- Ta(CH3C(CH2)CH3)(CH3)3Cl adsorbed on Al-terminated Al3Ta(110): rev-vdW-DF2 d(Ta_ads–Al_surf), shortest 2.78 Å, d(C_ads–Al_surf), shortest 2.06 Å, d(H_ads–Al_surf), shortest 2.00 Å, d(Cl_ads–Al_surf), shortest 2.30 Å, longest Ta-C bond length in the adsorbate 2.57 Å, tantalum–hydrogen bond length in the adsorbate 2.15 Å